Computed values

According to r2SCAN+rVV10, 1T-Sc2CCl2 [P-3m1] has a modulus of elasticity in shear of 30 GPa and a Young's modulus of 74 GPa. At the r2SCAN level, the (213) surface of AgCuCdSnSe4 [I-4] shows a specific surface energy of 0.44 J m⁻². According to r2SCAN, the (110) LiTl5O8 surface [F-43m] (remark: on (110), nearest to O) has a r2SCAN E_act for H2_ads dissociation of 0.73 eV, a kinetic barrier to dissociative adsorption of H2 gas with the r2SCAN meta-GGA of 0.641 eV and an ETS for H2 dissociation in r2SCAN of 0.64 eV. According to r2SCAN+rVV10, ordered AlSb0.75As0.25 [P-43m] has an average volume per atom of 27.5 Å³/atom. According to r2SCAN+rVV10, Cd2NiTeO6 [P2_1/c] has an average volume per atom of 11.3 Å³/atom. At the r2SCAN level, the (21-30) Nb5Si3B surface [P6_3/mcm] shows an E_vac − EF of 4.53 eV. According to r2SCAN, CeAu4Zn2 [I4/mmm] (remark: the magnetic order is undecided) has a maximum local magnetic moment of 0.94 μB, a magnetization of 0.00 T, an abs((N_↑ − N_↓)/(N_↑ + N_↓)) at EF of 0.00 % and a FM stabilisation energy against the most favourable competing order of -1 meV per magnetic atom. According to DD-RSH-CAM with spin-orbit coupling, KSrBiHfO6 [F-43m] has a theoretical VBM–CBM gap of 4.59 eV. At the GW (G₀W₀@r2SCAN) level, AlGeO3 [P-31m] (start: r²SCAN) shows a theoretical VBM–CBM gap of 6.24 eV. According to HSE06, PdRu11O48 [C2] has a theoretical VBM–CBM gap of 2.06 eV. According to HSE06, P2S7 [P-1] has a theoretical Eg^dir of 2.83 eV. At the r2SCAN+rVV10 level, TaGeAs [P4/nmm] shows a bulk modulus B of 162 GPa. According to r2SCAN, trirutile magnesium tantalate has a modulus of elasticity in shear of 104 GPa and a Young's modulus of 265 GPa. According to band alignment in G0W0 (on r2SCAN's bands), the (010) Sr4LaO(BO3)3 surface [Cm] (remark: from the mean of two faces 0.4 eV apart; a learned potential puts a cut that couldn't be used 0.27 J/m² lower) has an ionisation energy of the most stable surface (G₀W₀) of 7.10 eV and a depth of the G0W0 conduction band minimum below the vacuum level at the most stable surface of 0.31 eV. At the r2SCAN+U (on a learned potential's structures, which DFT didn't relax again where its forces were small, with any size correction from that potential's own relaxations) level, Li2WF6 [P-31m] (remark: here with no correction for the supercell's size) shows a migration energy for vacancy-mediated F diffusion along the most favorable pathway of 0.367 eV. At the the study of a defect (r2SCAN, against HSE06's band edges) level, selenium-site germanium in beta-gallium(III) selenide shows a ΔHf of the defect at EF = E_VBM + Eg/2 in its most favorable growth limit of 1.36 eV and an E_form (lowest-energy defect site, midgap EF, growth conditions favouring the defect) of 1.36 eV. According to r2SCAN, LaCoRuGe2 [I-4m2] has a D_calc of 8.21 g cm⁻³, an energy above the convex hull of competing phases of 27 meV per atom, a cohesive energy per atom of 5.15 eV/atom and a N(EF) of 0.57 per eV per atom. According to r2SCAN, KCd2Ge2 [I4/mmm] has a magnetic moment per atom of 0.00 μ_B/atom. At the r2SCAN+rVV10 level, CuSn2As3 [Cc] shows an average volume per atom of 25.2 Å³/atom. According to r2SCAN, the (001) surface of Nb2O5 [C2/m] has an E_vac − E_VBM of 8.52 eV. Experimentally, Nb2O5 (phase not stated) has an ionisation energy of 7.79 eV. At the r2SCAN level, Y17Zr6MoO36 [P1] (remark: the magnetic order is undecided) shows a maximum local magnetic moment of 1.22 μB, a magnetization of 0.00 T and a FM stabilisation energy against the most favourable competing order of -1 meV per magnetic atom. At the r2SCAN level, the (20-21) BaNi2Al3 surface [P6/mmm] (treated as non-magnetic) (remark: perhaps lowered by a distortion) shows a specific surface energy of 0.62 J m⁻². According to r2SCAN+rVV10, SrZn2Te3 [Cc] has a ΔHf of -0.89 eV/atom. According to r2SCAN+rVV10, ScTiN2 [R-3m] has an average volume per atom of 10.2 Å³/atom.